Within r²SCAN, a (010)-oriented surface of NbGaGe (Cmcm) is found to have a work function of 4.22 eV.